First-principles data

compound & symmetry & case & method & result \\
\hline
monoclinic SrTaP$_{2}$O$_{8}$ & C2/m & +2% biaxial strain in the (001) plane & GGA-PBEsol & longest distance from P to its first shell of neighbours 1.570 Å; strain normal to the (001) plane -2.234 % \\
Ta2NbAsP2 & Amm2 & -3% uniaxial strain along [001] & r²SCAN & longest distance from P to its first shell of neighbours 2.547 Å; mean transverse strain 0.820 % \\
monoclinic AuPS$_{2}$ & Pm & +2% biaxial strain in the (100) plane & HSE06+D3 & longest distance from P to its first shell of neighbours 2.289 Å; strain normal to the (100) plane -1.504 % \\
black phosphorus & Cmce & -2.25% uniaxial strain along [100] & r2SCAN+D3(BJ) & longest distance from P to its first shell of neighbours 2.251 Å; mean transverse strain 0.860 % \\
KNa2P & Pmmn & +1.5% biaxial strain in the (001) plane & HSE & longest distance from P to its first shell of neighbours 2.979 Å; strain normal to the (001) plane -1.848 % \\
InAlPSb & Pmm2 & -1% biaxial strain in the (001) plane & r²SCAN & longest distance from P to its first shell of neighbours 2.584 Å; strain normal to the (001) plane 1.013 % \\
orthorhombic Al$_{3}$GaP$_{2}$As$_{2}$ & Amm2 & - & r²SCAN & longest distance from P to its first shell of neighbours 2.390 Å \\
monoclinic In$_{5}$P$_{4}$Sb & Cm & +3% uniaxial strain along [100] & r²SCAN & longest distance from P to its first shell of neighbours 2.623 Å; mean transverse strain -0.679 % \\
orthorhombic Ga$_{3}$AlP$_{2}$Sb$_{2}$ & Cmm2 & +3% uniaxial strain along [001] & HSE & longest distance from P to its first shell of neighbours 2.442 Å; mean transverse strain -0.862 % \\
monoclinic BaP$_{3}$ & C2/m & +1% biaxial strain in the (100) plane & r²SCAN & longest distance from P to its first shell of neighbours 2.231 Å; strain normal to the (100) plane -0.836 % \\
InGaAl3P5 & Imm2 & +0.5% biaxial strain in the (001) plane & r²SCAN & longest distance from P to its first shell of neighbours 2.525 Å; strain normal to the (001) plane -0.493 % \\
orthorhombic Al$_{3}$P$_{2}$As & Imm2 & +1.5% biaxial strain in the (100) plane & GGA-PBEsol & longest distance from P to its first shell of neighbours 2.396 Å; strain normal to the (100) plane -0.908 % \\
orthorhombic Sr$_{4}$NiPtCu$_{2}$P$_{4}$ & Imm2 & -1% biaxial strain in the (001) plane & r²SCAN & longest distance from P to its first shell of neighbours 2.450 Å; strain normal to the (001) plane 0.637 % \\
triclinic Ru$_{3}$As$_{7}$P$_{5}$ & P1 & +2% uniaxial strain along [010] & r²SCAN & longest distance from P to its first shell of neighbours 2.446 Å; mean transverse strain -0.487 % \\
orthorhombic B$_{2}$NP & Pmn2$_{1}$ & - & GGA-PBEsol & longest distance from P to its first shell of neighbours 1.965 Å \\
orthorhombic In$_{4}$AlP$_{4}$Sb & Imm2 & - & HSE & longest distance from P to its first shell of neighbours 2.569 Å \\
Cd2SnPbGe2P2As2 & P1 & - & r²SCAN & longest distance from P to its first shell of neighbours 2.715 Å \\
MnP-type tungsten phosphide & - & - & r²SCAN & longest distance from P to its first shell of neighbours 2.808 Å \\
C4F12P2 & P-1 & at 0.5 GPa & r2SCAN+D3(BJ) & longest distance from P to its first shell of neighbours 1.912 Å; change in volume -4.432 % \\
orthorhombic Ga$_{2}$Al$_{3}$P$_{4}$As & Imm2 & at 8 GPa & HSE & longest distance from P to its first shell of neighbours 2.316 Å; change in volume -7.567 % \\
MoP2 & C2/m & at 12 GPa & r²SCAN & longest distance from P to its first shell of neighbours 2.727 Å; change in volume -5.633 % \\